Computed values

## 4H-CSi, defect pair of F substituting for C and a C vacancy, 4H polytype, charge +2, spin 1/2, on the quasi-cubic site of C and the quasi-cubic site of C, about C1 symmetry, nucleus: F with 2 Si at 1.88 to 1.90 Å, part of the defect, 3.73 Å from the atom with the most spin
DD-PBE0 on HSE06 geometries results
net spin within the atom's Voronoi cell: -0.003 electrons